crystal & system & functional & remark & built-in voltage (top electron barrier minus bottom, at zero displacement field) [V] \\
\hline
a shorted capacitor of polar (Pca21) Hf0.5Zr0.5O2 (001) between Mo(110) electrodes & 8 cation planes thick, ordered alloy, bcc Mo strained to fit the film, abrupt single-domain model, polarization counted from cubic fluorite, with 1/2 F added for each outermost cation at its top interface & r2SCAN+rVV10 & not checked against measurements; such voltages were far off in lab checks, mostly with the wrong sign & 0.02 \\